formula	symmetry	system	method	remark	result
YSc4GaN6	P2/m	+3% uniaxial strain along [100]	r²SCAN	-	longest N bond length in the first coordination shell 2.457 Å; mean lateral strain ε$_{lat}$ -0.535 %
Na8SF6	R-3	-	r²SCAN	-	E$_{f}$ -2.52 eV atom⁻¹
monoclinic Au$_{2}$HgSiS$_{3}$Se	Cm	-	r²SCAN	-	E$_{f}$ -0.26 eV atom⁻¹
Si5C	P2/m	-0.75% biaxial strain in the (001) plane	PET-OMAD-S (machine-learned potential)	-	volume per atom 16.1 Å³ per atom
trigonal MgZnSi$_{2}$O$_{6}$	P3m1	-	PBEsol	-	computed electronic band gap 1.23 eV
orthorhombic BaSrNi$_{2}$Zn$_{2}$Ge$_{4}$	C222	-	SCAN+rVV10	-	computed electronic band gap 0.00 eV
rhombohedral TiNb$_{3}$CN$_{3}$	R3m	-1.5% isotropic strain within the (10$\bar{1}$0) plane	PBEsol	-	volume per atom 10.2 Å³ per atom
Ti3TaAl2C2	P3m1	+1.5% biaxial strain in the (10-10) plane	PET-OMAD-S (machine-learned potential)	-	total energy per atom referenced to zero strain 6.080 meV atom⁻¹; average in-plane stress (tensile positive) 4.499 GPa
monoclinic Ag$_{2}$ZnSiSSe$_{3}$	Cm	-	PBEsol	-	volume per atom 22.6 Å³ per atom
rhombohedral MnIr$_{2}$Al$_{4}$	R$\bar{3}$m	-	LDA	-	magnetic moment per atom 0.42 μB per atom
monoclinic Ag$_{5}$Te$_{2}$Se	C2/c	+2.4% isotropic strain within the (001) plane	LDA	doubtful: the average over energy may be far from the value at the Fermi level itself, and can even change the other way	near-Fermi-level density of states (DOS, window half-width ≈ 0.4 eV) 0.408 states/eV per atom
hexagonal ZrScC$_{4}$	P6/mmm	-	WC	-	near-Fermi-level density of states (DOS, window half-width ≈ 0.2 eV) 0.273 states/eV per atom
La2Ir3CuGa4	P-4m2	-	PBEsol	-	E$_{f}$ -0.61 eV atom⁻¹
Fe3Pt2Ni3	R3m	-	EAM (force field)	-	lowest optical-branch frequency at the BZ center (negative for an imaginary mode) 31.00 cm⁻¹
rhombohedral In$_{5}$N$_{2}$As$_{3}$	R3m	-	SCAN	-	computed electronic band gap 0.00 eV
Nb2GaC	R-3m	-	PBEsol	-	volume per atom 14.3 Å³ per atom
monoclinic Sb$_{2}$RuFeO$_{6}$	Cm	-	BLYP	doubtful: it includes the strain energy of another functional's geometry	E$_{f}$ -1.04 eV atom⁻¹
hexagonal ScIn$_{3}$C$_{3}$	P6$_{3}$/mmc	-	PBEsol	-	elastic stiffness c13 59.47 GPa; elastic stiffness c33 181.0 GPa; elastic stiffness c44 72.04 GPa; isotropic Poisson ratio (VRH) 0.254; v$_{L}$ (polycrystal) 5.793 km/s; shear sound speed (polycrystalline) 3.329 km/s
monoclinic ordered Ga$_{0.5}$Al$_{0.5}$N	Cm	-0.75% isotropic strain within the (100) plane	GLLB-SC	-	computed minimum vertical band gap 4.796 eV
orthorhombic Cu$_{3}$Co$_{2}$PtNi$_{2}$	Fmmm	-	PET-OMat-S (machine-learned potential)	-	incompressibility 173 GPa
Al5SiTe4	I4/m	on the lattice of Sc5SiTe4	HSE06	-	near-Fermi-level density of states (DOS, window half-width ≈ 0.2 eV) 0.259 states/eV per atom
tetragonal ZrGaSn$_{2}$	I4/mmm	-	PET-OMAD-S (machine-learned potential)	-	polycrystalline shear modulus in the Voigt-Reuss-Hill approximation 28.98 GPa; Young's modulus (Voigt–Reuss–Hill average) 78.29 GPa; elastic stiffness c11 127.5 GPa; elastic stiffness c12 93.41 GPa; elastic stiffness c13 49.90 GPa; elastic stiffness c33 146.5 GPa
triclinic C$_{14}$H$_{8}$Fe$_{2}$N$_{6}$O$_{4}$S$_{4}$	P$\bar{1}$	-	DD-RSH-CAM	-	computed electronic band gap 4.66 eV
tetragonal SnSi$_{4}$CGe$_{4}$	I$\bar{4}$m2	-	AM05	-	computed electronic band gap 0.00 eV